Calculated properties

When the gas-phase protolysis Ni(tmeda)Cl2 + HN(CH3)2 → Ni(N(CH3)2)(tmeda)Cl + HCl (tmeda: tetramethylethylenediamine) is calculated with PBE0-D3(BJ)//ωB97X-D3(BJ) (remark: the same calculation in ωB97M-V missed its lab check on transition metals' reaction enthalpies), the H(products) − H(reactants) at 298 K is 148.3 kJ mol⁻¹.
When the reaction O-SnCl3* + H2O → O-SnCl2(OH)* + HCl (co-reactant's ligand exchange; following O-H* + SnCl4 → O-SnCl3* + HCl; the grafted Sn is bonded to one O and one OH of the surface) on hydroxylated rutile-SnO2(110) carrying 4.7 terminal OH nm⁻² and 4.7 bridging OH nm⁻² (slab model with a 1.29 nm² lateral cell) is calculated with transition-state theory on HSE06-D3(BJ)//r2SCAN+rVV10 (remark: r2SCAN+rVV10 missed its lab check on barriers; sensitive to the slab's thickness; the products lie above the transition state), the log10 k_ads→TS (k in s⁻¹) at 300 °C is 4.8 and the log10 k_ads→TS (k in s⁻¹) at 400 °C is 6.0.
When a Ru dopant on a Ta site in NTa in P-62m (lowest-energy inequivalent site) is calculated with r2SCAN meta-GGA, the q_Bader(Ru) is 0.09 e, the local magnetic moment on Ru is 0 μ_B, the Ω_rel is -0.7 Å3, the d_min(Ru-N) is 2.08 Å and the d_min(Ru-Ta) is 2.44 Å.
We ran DFT (PBEsol) on a perovskite BaTiO3/BaSnO3 (001) superlattice (1 and 1 cation planes in turn, stress-free, space group Amm2, pseudocubic axes a ≤ b, single domain at 0 K and fixed strain) (remark: the same calculation in r2SCAN+rVV10 missed its lab check) and found that its smallest principal static dielectric constant ε_s,min is 22.0, its second-largest eigenvalue of the total (electronic + ionic) dielectric tensor is 28.4 and its largest eigenvalue of the static dielectric tensor is 29.1.
We ran r2SCAN meta-GGA on Al substituting for Ga, with F added, near the a-HfO2/a-InGaZnO4 interface (1.0 angstroms inside the InGaZnO4 (amorphous) from interface 1) (remark: one site in one model; shallow levels aren't counted; the passivant doesn't stay bonded at the defect; includes a wider rearrangement of the stack) and found that its stable charge state at the VBM of amorphous InGaZnO4 is 1 e and its stable charge state with the Fermi level at the conduction band minimum of a-InGaZnO4 is -1 e.
When the band of the bend of OH bonded to two Hf and Mo (the higher in wavenumber of 2 such; one mode per cell) at the reacting site before the step O-H* + O-MoO2Cl* → (O)2MoO2* + HCl (earlier: MoO2Cl2 binds at O-H and loses Cl as HCl) on hydroxylated monoclinic HfO2(001) (bridging OH density 7.6 nm⁻²) (computational cell 1.1 nm² in area) is calculated with r2SCAN+rVV10, the portion of the band attributable to the stated motion is 78 %.
When a Ga atom (bonded to 4 O; 3.17 Å from the defect) at interstitial H (charge -1; as a hydroxyl; nearest metals Ga at 2.5 Å, Zn at 2.5 Å, Zn at 2.5 Å, Ga at 3.0 Å and Ga at 3.0 Å) in amorphous Ga-Zn-O with Ga:Zn = 2:1 is calculated with LAK on r2SCAN geometries (remark: such values missed their lab check; a learned potential made the glass; metals trap two of the electrons; includes a lasting rearrangement of the glass), the NQCC C_Q for Ga-71 is 33.0 MHz.
When a Co dopant on an In site in bixbyite In2O3 in Ia-3 (charge -1, spin 3/2, on the In site with 6 O at a mean 2.19 Å, about C2 symmetry, nucleus: O with 3 In at 2.11 to 2.16 Å and 1 Co at 2.24 Å, 2.24 Å from the atom with the most spin, mean of 2 alike) is calculated with DD-PBE0 on HSE06 geometries, the isotropic hyperfine parameter a for ¹⁷O is -8.41 MHz, the axial component of the ¹⁷O hyperfine tensor, (A∥ − A_iso)/2 is -2.47 MHz, the ¹⁷O quadrupole coupling constant is 2.71 MHz and the local spin population from Voronoi analysis is 0.031 electrons.